## LaN (lanthanum nitride) (space group P6_3/mmc)
RPA@r2SCAN results
energy relative to the wurtzite structure: 273.7 meV/atom

## AuLa2LiO2Te2 (space group P-4m2), under biaxial strain of +1.5% in the (001) plane, other dimensions fixed
r2SCAN meta-GGA results
energy relative to the unstrained cell: 5.086 meV/atom
mean in-plane stress, positive in tension: 2.409 GPa

## SnBePAs (space group I2_12_12_1)
r2SCAN meta-GGA results
lattice constant a: 5.508 Å
lattice constant b: 5.511 Å
lattice constant c: 11.09 Å
density: 4.609 g/cm³
mean distance to the nearest neighbour: 2.305 Å

## CaBa2B2Se4S2 (space group P-1)
SevenNet-l3i5+D3(BJ) (machine-learned potential) results
bulk modulus: 35 GPa

## Bi4As2Se3 (space group P-3m1)
HSE06+D3 results
remark: without LO-TO splitting
top optical phonon: 184 cm⁻¹

## W2Mo2Si7Ge (space group I4mm)
r2SCAN meta-GGA results
remark: without LO-TO splitting
top optical phonon: 438 cm⁻¹

## W3In (space group Pm-3n)
MS-PBEl results
energy of formation: 0.40 eV per atom

## HgCd3Se4 (space group Pm-3m)
r2SCAN meta-GGA results
density: 7.654 g/cm³
mean distance to the nearest neighbour: 2.850 Å
lattice constant a: 5.700 Å
mean distance from Cd to its 6 nearest neighbours: 2.850 Å
mean distance from Hg to its 6 nearest neighbours: 2.850 Å

## Nb2HfSi6 (space group C222)
r2SCAN meta-GGA results
energy of formation: -0.52 eV per atom

## CoRhSrP2 (space group I-4m2)
r2SCAN meta-GGA results
lowest optical phonon at the zone centre (negative if imaginary): 103.5 cm⁻¹

## Pt3RhCa2 (space group R-3m), under +4.5% shear between [1-100] and [0001]
r2SCAN meta-GGA results
density of states within about 0.2 eV of the Fermi level: 0.383 states/eV per atom
energy relative to the unstrained cell: 7.605 meV/atom
shear stress: 2.945 GPa

## SnCuY2 (space group P4/mmm)
r2SCAN meta-GGA results
volume: 24.0 Å³ per atom